According to r2SCAN+rVV10 with HSE06 band edges, a F substitutional on Se (F_Se) in ordered GeSe0.25S0.75 in No. 2 (Δμ at the growth limit of lowest defect ΔH_f) (remark: further charges may be stable) has an energy of formation for net charge +1 with the electron chemical potential at the VBM of 0.42 eV, an energy of formation for net charge 0 with the electron chemical potential at the VBM of 1.51 eV and an energy of formation for net charge -1 with the electron chemical potential at the VBM of 2.59 eV.
At the r2SCAN+rVV10 with HSE06 band edges level, In on Cd's site in HgCd3Se4 in P-43m (in the growth that favours it most) shows an energy of formation for net charge +1 with the electron chemical potential at the VBM of -0.97 eV and an energy of formation for net charge 0 with the electron chemical potential at the VBM of 0.09 eV.
According to r2SCAN with HSE06 band edges, a Zn interstitial (Zn_i) in ZnRh2Se4 in No. 227 (Δμ at the growth limit of lowest defect ΔH_f) (remark: further charges may be stable) has an energy of formation for net charge +2 with the electron chemical potential at the VBM of 0.97 eV, an energy of formation for net charge +1 with the electron chemical potential at the VBM of 1.64 eV and an energy of formation for net charge 0 with the electron chemical potential at the VBM of 2.32 eV.
According to r2SCAN with HSE06 band edges, a Li substitutional on Zn (Li_Zn) in ordered Cd0.5Zn0.5GeP2 in No. 82 (Δμ at the growth limit of lowest defect ΔH_f) has an energy of formation for net charge 0 with the electron chemical potential at the VBM of 1.07 eV and an energy of formation for net charge -1 with the electron chemical potential at the VBM of 1.10 eV.
According to r2SCAN with HSE06 band edges, Hg vacancy in Cu2HgSiTe2S2 in C2 (in the growth that favours it most) (remark: further charges may be stable) has an energy of formation for net charge -1 with the electron chemical potential at the VBM of 1.40 eV and an energy of formation for net charge -2 with the electron chemical potential at the VBM of 1.60 eV.
At the r2SCAN with HSE06 band edges level, antisite Ga on the Ca sublattice (Ga_Ca) in Ca3Ga2N4 in No. 15 (Wyckoff position 4e (0, 0.1, 0.25), at the chemical potential limit most favorable to the defect) shows an energy of formation for net charge +1 with the electron chemical potential at the VBM of 0.56 eV, an energy of formation for net charge 0 with the electron chemical potential at the VBM of 2.62 eV and an energy of formation for net charge -1 with the electron chemical potential at the VBM of 4.77 eV.
At the r2SCAN+rVV10 with HSE06 band edges level, antisite Te on the Zn sublattice (Te_Zn) in defect chalcopyrite zinc gallium telluride (Δμ at the growth limit of lowest defect ΔH_f) shows an energy of formation for net charge +2 with the electron chemical potential at the VBM of 0.92 eV, an energy of formation for net charge +1 with the electron chemical potential at the VBM of 0.99 eV, an energy of formation for net charge 0 with the electron chemical potential at the VBM of 1.50 eV, an energy of formation for net charge -1 with the electron chemical potential at the VBM of 2.71 eV and an energy of formation for net charge -2 with the electron chemical potential at the VBM of 4.16 eV.
According to r2SCAN with HSE06 band edges, a Dy interstitial (Dy_i) in RbDyO2 in No. 166 (Δμ at the growth limit of lowest defect ΔH_f) (remark: further charges may be stable) has an energy of formation for net charge +3 with the electron chemical potential at the VBM of -2.99 eV, an energy of formation for net charge +2 with the electron chemical potential at the VBM of 1.23 eV and an energy of formation for net charge +1 with the electron chemical potential at the VBM of 4.50 eV.
According to r2SCAN with HSE06 band edges, a Li substitutional on Cd (Li_Cd) in Cu2CdSiSe3S in No. 8 (Δμ at the growth limit of lowest defect ΔH_f) has an energy of formation for net charge 0 with the electron chemical potential at the VBM of 0.76 eV and an energy of formation for net charge -1 with the electron chemical potential at the VBM of 0.84 eV.
According to r2SCAN with HSE06 band edges, a vacant S site (Va_S) in CdSbS2Cl in No. 62 (4c position, (x, y, z) = (0.24, 0.25, 0.33), growth chemical potentials minimizing the defect's E_form) has an energy of formation for net charge +2 with the electron chemical potential at the VBM of -1.29 eV.
At the r2SCAN with HSE06 band edges level, a F substitutional on O (F_O) in Ba4Ti3O10 in No. 42 (8c position, (x, y, z) = (0, 0.2, 0.52), growth chemical potentials minimizing the defect's E_form) shows an energy of formation for net charge +1 with the electron chemical potential at the VBM of -3.45 eV and an energy of formation for net charge 0 with the electron chemical potential at the VBM of -0.08 eV.
At the r2SCAN with HSE06 band edges level, a vacant F site (Va_F) in scandium fluoride (ScF3) in No. 221 (Δμ at the growth limit of lowest defect ΔH_f) shows an energy of formation for net charge +1 with the electron chemical potential at the VBM of -5.84 eV, an energy of formation for net charge 0 with the electron chemical potential at the VBM of 1.15 eV and an energy of formation for net charge -1 with the electron chemical potential at the VBM of 9.37 eV.
At the r2SCAN+rVV10 with HSE06 band edges level, antisite Te on the Cd sublattice (Te_Cd) in Cd3BeTe4 in No. 215 (Δμ at the growth limit of lowest defect ΔH_f) (remark: further charges may be stable) shows an energy of formation for net charge +2 with the electron chemical potential at the VBM of 0.69 eV, an energy of formation for net charge +1 with the electron chemical potential at the VBM of 0.93 eV, an energy of formation for net charge 0 with the electron chemical potential at the VBM of 1.42 eV, an energy of formation for net charge -1 with the electron chemical potential at the VBM of 2.82 eV and an energy of formation for net charge -2 with the electron chemical potential at the VBM of 4.10 eV.
According to r2SCAN with HSE06 band edges, V on Sn's site in TiSn3O8 in Immm (site 2b at 0 0.5 0.5, in the growth that favours it most) has an energy of formation for net charge +1 with the electron chemical potential at the VBM of -1.62 eV, an energy of formation for net charge 0 with the electron chemical potential at the VBM of 0.13 eV and an energy of formation for net charge -1 with the electron chemical potential at the VBM of 2.93 eV.
At the r2SCAN with HSE06 band edges level, a Zr substitutional on Sc (Zr_Sc) in scandium(III) sulfide (Sc2S3) in No. 12 (at (0, 0.33, 0), Wyckoff 4g, synthesis conditions most conducive to this defect) shows an energy of formation for net charge +1 with the electron chemical potential at the VBM of -1.61 eV and an energy of formation for net charge 0 with the electron chemical potential at the VBM of 0.29 eV.
At the r2SCAN with HSE06 band edges level, interstitial H in In2O3 in Pbcn (in the growth that favours it most) shows an energy of formation for net charge +1 with the electron chemical potential at the VBM of -1.71 eV and an energy of formation for net charge 0 with the electron chemical potential at the VBM of 0.76 eV.